Computed values

- Zr(NMe2)4 adsorbed on amorphous SiO2 with 4.1 Si-CH3 per nm², 0.69 intact molecules per nm²: r2SCAN+rVV10 (remark: one small patch, and a learned potential made the glass) minimum nonbonded Zr(ads)···H(surf) distance 3.25 Å, largest change in Zr-N bond length on adsorption -0.017 Å